First-principles data

Compound  Space group  System  Theory  Result  expt.
(NH4)4Rb4NaCd6InF24  P-1  -  r²SCAN+rVV10  incompressibility 60 GPa  -
K16CoMo7O32  Pm  -  r²SCAN+U  density ρ 3.07 g/cm3; signed distance to the hull of all other phases (positive above) 40 meV/atom  -
tetragonal mercury beryllium telluride HgBe₃Te₄  P-4m2  -  r²SCAN+rVV10  density ρ 6.09 g/cm3; signed distance to the hull of all other phases (positive above) 40 meV/atom; cohesive energy per atom 3.15 eV per atom  -
triclinic Ti₈ZrSi₁₅O₄₈  P1  -  r²SCANh  formation energy -3.1 eV per atom  -
Ta6CN2  P-31m  (2-1-11) surface  GGA-PBEsol  E_surf 3.2 J/m²  -
Ag2ZnSiSe4  I222  -  r²SCAN+rVV10  atomic volume 23 Å³/atom  -
PdSe  P42/m  (100) surface  r²SCAN  E_surf 0.8 J/m²  -
tetragonal praseodymium cobalt boride PrCo₂B₂  I4/mmm  (001) face  RPBE  RPBE-calculated hydrogen adsorption energy ΔE_H* -0.63 eV; RPBE-calculated nitrogen adsorption energy ΔE_N* -1.14 eV; difference in energy of adsorption (H minus N) at the GGA-RPBE level 0.52 eV  -
Li2Nd2Si3  Cmcm  -  r²SCAN  atomic volume 20 Å³/atom  -
monoclinic ditellurium pentoxide (Te₂O₅)  P2₁  -  HSE  calculated smallest direct band-gap energy E_g,dir 3.36 eV; calculated E_g^SOC 3.21 eV; density ρ 5.51 g/cm3; signed distance to the hull of all other phases (positive above) -11 meV/atom  density = 5.69 g/cm³
tetragonal Ti₁₁GeSi₄  I422  -  r²SCAN  G 93 GPa; E 229 GPa  -
trigonal yttrium copper indium oxide YCu₂InO₄  P-3m1  -  r²SCAN  incompressibility 132 GPa  -
Ti3CN  P3112  -  r²SCAN  incompressibility 197 GPa  -
B2SO6  Cc  -  HSE  calculated smallest direct band-gap energy E_g,dir 8.63 eV  -
orthorhombic Ni₂₃Ge₆Se₄  C222  (010) face  r²SCAN+rVV10  work function φ 4.6 eV  -
Ca3La2Co6  R-3m  -  r²SCAN+rVV10  net magnetic moment μ 0.0 μ_B/atom  -